First-principles data

low-density a-InGaZnO4 (ρ = 5.24 g/cm³), O atom (bonded to 1 In, 1 Ga and 1 Zn; 3.02 Å from the defect) at an O vacancy with one H 2.8 Å away (charge -1; as H on metal; the missing O was bonded to 2 Ga and 2 Zn; the metals nearest to the vacant site are Ga at 1.5 Å, Ga at 1.6 Å, Zn at 2.5 Å, Zn at 2.8 Å and Ga at 3.6 Å) / LAK on r2SCAN geometries (remark: such values missed their lab check; a learned potential made the glass; metals trap two of the electrons, and in HSE06 such forms are almost never as stable as charge +1; the sign means little, as η is near 1) / ¹⁷O NMR quadrupolar coupling parameter C_Q -3.98 MHz
Al2O3 film on (0001)-oriented 4H-SiC, Si atom (bonded to 1 H at 1.76 Å and 3 C at 1.83 to 1.87 Å; bonded to the added H; 6.1 Å into the 4H-SiC from the interface at the Si face (0001) of 4H-SiC) at interstitial H (charge +1; 4.6 Å into the 4H-SiC from the interface at the Si face (0001) of 4H-SiC) in a stack / r2SCAN ΔSCF on HSE06 geometries (remark: atoms' shifts narrowly missed their lab check; one small model of the interface; the frozen core made Si's shifts 12% too large in test molecules) / Si 2p chemical shift relative to the same atom in the absence of the defect 1.11 eV
ZrO2 + 3.12 at.% Si + 3.12 at.% Ti (cation basis), orthorhombic Pbca, antipolar, zero pressure, one Zr30SiTiO64 SQS / PBEsol (remark: not checked against measurements) / pseudocubic short-axis length 5.002 angstrom / intermediate pseudocubic lattice parameter 5.062 angstrom / largest pseudocubic lattice parameter 5.221 angstrom
zincblende GaAs in F-43m, nitrogen–hydrogen complex (N_{As}–H_{i}), total spin moment of 1 μB in the 0 charge state and 0 μB in the -1 charge state, with a metastable structure in the -1 charge state / HISS + one-dimensional multiphonon theory with HSE06 coupling (remark: such values missed their lab check badly, and real capture can be far faster) / electron capture cross-section σ_n at 300 K via direct multiphonon emission, defect charge q = 0 before capture 1.6e-14 cm²
gas-phase reaction MoOF4 + Si(OSiH3)3 → MoF4 + Si(O)(OSiH3)3, second reactant: a molecular model of an E′ centre, which is a threefold Si with an unpaired electron; surface modeled: silica / ωB97M-V//ωB97X-D3(BJ) (remark: not checked against measurements; the pair has a much lower bound form, so the molecule may stay on the site instead) / heat of reaction ΔH at 298 K 38.2 kJ/mol / Gibbs free energy of reaction at 100 °C and 1 bar 23.8 kJ/mol / Gibbs free energy of reaction at 200 °C and 1 bar 20.5 kJ/mol / Gibbs free energy of reaction at 300 °C and 1 bar 17.2 kJ/mol / Gibbs free energy of reaction at 400 °C and 1 bar 13.9 kJ/mol
SrZrO3 perovskite with 2 H_i and 1 V_Sr per 8 f.u., lowest in energy of the configurations tested, no applied stress, space group Pm, referred to pseudocubic axes a ≤ b ≤ c / PBEsol (remark: the same calculation in PBEsol on the r2SCAN+rVV10 structure missed its lab check) / ε_∞ along a 4.58 / high-frequency dielectric constant along b 4.59 / cc component of the high-frequency dielectric tensor ε_∞ 4.38
SiF3-SiH2SiH3 + HO2⁻ reaction in water (Si–Si bond oxidation, silicon cluster model), 3 additional explicit water molecules, 1 M etchant, stepwise oxidation / r2SCAN-D4/SMD//B3LYP-D4 (remark: this method missed its lab check; another path, with a much lower barrier, may be taken instead) / free energy of activation ΔG_act (25 °C, max. rise from reactants or any prior minimum) 46.2 kJ/mol / common logarithm of the transition-state theory (TST) rate per bond per second in 1 molar etchant at 25 °C 4.7
MgO in Fm-3m, interstitial H, net spin 1 μB at charge 0 and 0 μB at charge -1 / HSE06 (remark: one charge is never the lowest (negative U)) / generalized coordinate change ΔQ, charge states 0/-1 1.80 amu^½ Å / largest shift in atomic position between the relaxed 0 and -1 charge states 0.16 angstrom
hydroxylated hexagonal La2O3(0001), with 10.0 OH per nm², C atom (bonded to H and 2 C; one of 5 alike) of intact adsorbed aniline, coverage 0.83 per nm² / HSE06 ΔSCF on r2SCAN+rVV10 geometries (remark: not checked against measurements; one of several forms of this termination; the surface is metastable, as it has a lower form; a bond of the surface opens; a little less sure, as it converged slowly) / C 1s XPS chemical shift vs. C bonded to H and 2 C in gaseous aniline, mean of 5 such atoms -0.96 eV
O vacancy with 2 added F atoms near the monoclinic HfO2(001)/amorphous SiO2 interface, m-HfO2 side of interface 1, defect-interface separation 0.7 Å / HSE06 (remark: one site in one model; shallow levels aren't counted; includes a wider rearrangement of the stack) / lowest-energy charge state with the Fermi level at the valence-band maximum of monoclinic HfO2 2 e / stable q for E_F = CBM of monoclinic HfO2 0.00 e
2×2-reconstructed AlN(0001) surface with N adatoms and H coverage, reaction Ga(C2H5)3(g) + H* → Ga(C2H5)2* + C2H6(g) (exchange with a surface group; the molecule's C atom bonds to the surface group's H atom, and the rest of the molecule stays on the surface) at a surface N adatom, 1.00 nm² supercell / ωB97M-V//r2SCAN+rVV10 (remark: not checked against measurements) / adsorption energy before reaction, E(adsorbed) − E(separated) -1.23 eV / E_rxn (separated products vs. separated reactants) -1.31 eV / E(adsorbed products) − E(separated reactants), before desorption -1.75 eV / E_des (product) 0.44 eV
Cl in bcc W at the Σ = 3 symmetric tilt boundary, GB plane (111), rotation axis [1-10], most energetically favourable site, 1 impurity atom per 0.70 nm² / r2SCAN / distance from the Cl solute to the nearest W atom 2.27 angstrom / Bader charge on the Cl solute atom -1.02 e / Voronoi volume V_V of solute Cl 13.3 Å^3
am-Ga2O3, Ga atom (bonded to 5 O; 3.66 Å from the defect) at an O vacancy holding two H (charge 0; as two H on metals; the missing O was bonded to 3 Ga; nearest metals Ga at 1.9 Å, Ga at 2.2 Å, Ga at 2.6 Å, Ga at 2.7 Å and Ga at 2.9 Å) / r2SCAN (remark: such values missed their lab check; a learned potential made the glass) / ⁷¹Ga NMR quadrupolar coupling parameter C_Q 23.1 MHz / asymmetry parameter of the nuclear quadrupole interaction 0.70
indium gallium oxide (amorphous, 1 In per 2 Ga), O atom (neighbours Ga at 1.85 Å (which has 4 O), Ga at 1.89 Å (5 O), Ga at 1.94 Å (5 O); 2.37 Å from the defect) at an O vacancy with one H 4.3 Å away (charge +1; as H on metal; the missing O was bonded to 1 In and 2 Ga; the metals nearest to the vacant site are Ga at 1.9 Å, In at 2.0 Å, Ga at 2.3 Å, In at 2.9 Å and Ga at 3.5 Å) / HSE06 ΔSCF on r2SCAN geometries (remark: not checked against measurements; a learned potential made the glass; without the cell's charged background, about 0.2 eV higher per unit of positive charge) / O 1s core-level shift (CLS) from the mean O binding energy in the pristine film -0.18 eV
the aqueous cleavage of the Ti-N bond of Ti(OH)3-NH2 (a cluster model of the oxidised surface of a nitride of Ti) by HF, 3 further explicit waters, etchant at 1 mol/L, a path on which the metal first binds the new group / LC-ωPBE-D3(BJ)/SMD//B3LYP-D4 (remark: this method missed its lab check; the change with temperature is unreliable; the metal has fewer neighbors than in many solids, so may react far more easily than its film; the metal may hold too few waters; ωB97M-V's barriers on metals are below measured ones) / common logarithm of the transition-state theory (TST) rate per bond per second in 1 molar etchant at 80 °C 7.9
isolated W adatom at the B-type step (triangular microfacet) on Zr(0001) / r2SCAN+rVV10 (remark: the adatom is metastable, as it's lower once it enters or rearranges the surface; the slab's magnetism may be an artefact) / step-foot site energy referenced to the terrace -1.533 eV
bilayer of GaSe-type GaInS2 (S-Ga-In-S from the bottom) on SnS2 in AbC BccB stacking, stacking notation starts at the bottom, capitals mark anions, common in-plane lattice imposed on the layers / rev-vdW-DF2 (remark: not checked against measurements) / energy relative to AbC AbbA stacking 3.74 meV per unit cell / d_int (distance between the layers' facing atomic planes) 3.035 angstrom / change in electrostatic potential from the bottom vacuum to the top vacuum -285.1 mV / in-plane rigid-layer mode frequency 16.9 cm⁻¹ / layer-breathing mode (LBM) frequency for rigid layers 31.1 cm⁻¹
zinc-blende InP in F-43m, Ni on In's site, net spin 3 μB at charge 0 and 2 μB at charge -1 / HISS + one-dimensional multiphonon theory with HSE06 coupling (remark: a lower electronic state was found; a real capture probably passes through an excited state; the carrier changes its orbital on the way; other routes probably dominate; such values missed their lab check badly, and real capture can be far faster) / direct MPE hole capture cross section at 300 K (initial charge -1) 8.6e-15 cm²
Si in Fd-3m, V on Si's site at the perfect 60° dislocation, Burgers vector 1/2⟨110⟩, line along ⟨110⟩, glide plane (111), core structure: glide set, with a 5/7 ring and its core atoms paired along the line, one defect per 15.4 Å of line / HSE06 on r2SCAN geometries (remark: not checked against measurements) / stable q (core site, E_F − E_V = E_g/2) 0.00 e / most stable charge state in the bulk with the Fermi level at mid-gap -1 e / Fermi level above the bulk VBM at which the defect in the bulk changes between charge states 0 and -1 0.23 eV
amorphous In-Ga-Zn oxide (In:Ga:Zn = 3:2:1), O atom (bonded to 1 In and 2 Ga; 2.69 Å from the defect) at an O vacancy holding one H (charge +1; as H on metal; the missing O was bonded to 2 In and 2 Ga; nearest metals Ga at 1.8 Å, Ga at 2.1 Å, In at 2.5 Å, In at 2.6 Å and In at 3.6 Å) / r2SCAN (remark: not checked against measurements; a learned potential made the glass; without the cell's charged background, about 0.2 eV higher per unit of positive charge; with the core hole its sign may differ) / initial-state O 1s core-level binding energy shift relative to the O average in the defect-free film 0.37 eV / ΔE_B(O 1s, initial state) with respect to the same site in the defect-free cell 0.11 eV
clean ZrN(100) surface, ordered monolayer of the amine C6H7N (R-NH2 → RNH2*, R = phenyl), 4.77 molecules/nm², 2 per cell / rev-vdW-DF2 / ⟨N_bonds⟩ (molecule–surface) 1 per molecule / average adsorbate–substrate bond length d(N–Zr) 2.54 angstrom
CuBr(110), reaction Cu* + Br* + Hacac(g) → Cu vacancy + Cu(acac)(g) + HBr(g) at a top Cu atom (originally bonded to 3 Br), 1.78 nm² supercell / r2SCAN+rVV10 (remark: this method missed its lab check on which materials etch; the whole slab distorted, so it may not be the real surface) / overall energy of reaction per atom etched 3.21 eV
LiF(100), ligand transfer F* + B(NMe2)3 → NMe2* + BF(NMe2)2, which hands NMe2 to a top Li atom (originally bonded to 5 F), 1.18 nm² supercell / r2SCAN+rVV10 (remark: not checked against measurements; a surface atom is also pulled from its site) / energy of the adsorbed products relative to the separated reactants, before desorption 2.30 eV
atomic Cl adsorbed on Si-terminated CoSi2(111) precovered with 1.3 iPr-amd per nm², 1.49 nm² cell, iPr-amd: N,N'-diisopropylacetamidinate / r2SCAN+rVV10//rev-vdW-DF2 (remark: the same calculation in rev-vdW-DF2 missed its lab check on clean surfaces) / ΔE_ads (negative for stable adsorption) -3.44 eV
zinc telluride, substitutional K impurity at the Zn site / r2SCAN+rVV10 / number of unpaired electrons (q = +1) 0.0 / number of unpaired electrons (q = 0) 1 / number of unpaired electrons (q = -1) 0.0
wet-etch step in which aqueous F⁻ together with NH4⁺ breaks the Si-Ge bond of Si(OH)3-GeH3 (cluster model for SiGe), associative reaction path, 1 M etchant as a preformed complex, 3 added explicit waters / PBE0-D3(BJ)/SMD//B3LYP-D4 (remark: this method missed its lab check) / Gibbs energy change ΔG for forming the prereaction complex from the separated reactants at 25 °C 11.2 kJ/mol / Gibbs free energy of the first transition state (Si-F bond formation) relative to the separated reactants at 25 °C 36.0 kJ/mol / Gibbs free energy at 25 °C of adduct intermediate Int1 referenced to the infinitely separated reactants 27.5 kJ/mol / free energy of the second transition state (Si–Ge bond breaking) relative to the isolated reactants at 25 °C 38.2 kJ/mol / Gibbs free energy of the second intermediate (bond cleaved, new group on the central atom) relative to the separated reactants at 25 °C 9.0 kJ/mol / G(TS3, H transfer) − G(isolated reactants) at 25 °C 16.1 kJ/mol
TiSi2 in Fddd, free-standing 0.87 nm thick (111) film, with a the shortest axis and c the longest, 14 atomic layers, both faces Si-terminated and cut 0.28 Å above the next Si layer, with 4.4 N atoms/nm² adsorbed in an ordered layer on the top face / RPBE on rescaled r2SCAN geometries / DOS(E_F) normalised by the number of atoms in the conductor 0.526 states/(eV atom)
indium gallium oxide (amorphous, 1 In per 1 Ga), Ga atom (bonded to 4 O; 3.86 Å from the defect) at an O vacancy holding one H (charge -1; as H on metal; the missing O was bonded to 3 In and 1 Ga; nearest metals Ga at 1.5 Å, In at 2.4 Å, In at 2.4 Å, In at 2.5 Å and Ga at 3.6 Å) / LAK on r2SCAN geometries (remark: such values missed their lab check; a learned potential made the glass; it may ionize in a larger cell; metals trap two of the electrons, and in HSE06 such forms are almost never as stable as charge +1) / ⁷¹Ga NMR quadrupolar coupling parameter C_Q 15.3 MHz
bare amorphous Al2O3, C atom (bonded to 3 H and O) of intact adsorbed MeOH, coverage 0.90 per nm² / HSE06 ΔSCF on r2SCAN+rVV10 geometries (remark: not checked against measurements; one small patch, and a learned potential made the glass; at best metastable, as a reacted form is lower) / C 1s binding energy shift relative to C bonded to 3 H and O in gas-phase methanol 1.16 eV
Os in P63/mmc, substitutional silver dopant (Ag_{Os}) / optB86b-vdW on r2SCAN geometries (remark: not checked against measurements) / heat of solution of Ag from bulk silver 2.50 eV
(101)-oriented alpha-cristobalite SiO2 with 4.9 Q3 Si-OH surface sites per nm², those unreacted O-H bonds that were held in place (3 per cell) around the step O-Hf(C5H5)(OH)2* + H2O → O-Hf(OH)3* + CpH (earlier: HfCp(NMe2)3 binds at O-H and loses NMe2 as HNMe2, then H2O replaces the grafted group's NMe2 with OH, releasing HNMe2 (twice)), 1.6 nm² surface cell / finite-field PBEsol (remark: not checked against measurements; each bond is taken as a local mode) / sum of the infrared intensities of their stretching vibrations before the step, for light polarized along the surface normal 16 km/mol
monoclinic HfO2 in P21/c, substitutional carbon impurity at the oxygen site (C_{O}), three-coordinate oxygen site, defect charge -2 / HSE06 (partly with r2SCAN force constants) + T-matrix (remark: not checked against measurements; the defect's scattering is probably a little low; a charged defect's resonance can depend on the cell's size; the host's anharmonic force constants fit less well than usual) / minimum resonant phonon-scattering frequency, sharp or broad, from the phase shifts δ(ω) 3.0 THz